Within r2SCAN, ZnSnGePBi in P1 is found to have a crystal density of 6.603 g/cm3, an average nearest-neighbour interatomic distance of 2.512 Å, a unit-cell parameter a of 4.202 Å, a lattice constant b of 4.978 Å, a unit-cell edge length c of 6.430 Å and a Bi–neighbour distance averaged over the 4 closest atoms of 2.865 Å.
Within r2SCAN, YbPtPb2 in P4/mmm (remark: doubtful: two programs disagree under PBEsol) is found to have a crystal density of 13.99 g/cm3, a unit-cell parameter a of 4.525 Å and a unit-cell edge length c of 4.536 Å.
CaNiSnGe2 in I4mm was studied in r2SCAN, where its crystal density equals 6.018 g/cm3, its average nearest-neighbour interatomic distance equals 2.572 Å, its unit-cell parameter a equals 4.425 Å, its unit-cell edge length c equals 10.23 Å and its Ca–neighbour distance averaged over the 17 closest atoms equals 3.389 Å.
Within PBEsol, Fe3CoAl2In2 in P4mm (2 + 2 superlattice) is found to have a crystal density of 7.936 g/cm3, an average nearest-neighbour interatomic distance of 2.557 Å, a unit-cell parameter a of 2.882 Å, a unit-cell edge length c of 12.85 Å, an Al–neighbour distance averaged over the 8 closest atoms of 2.467 Å and an In–neighbour distance averaged over the 8 closest atoms of 2.734 Å.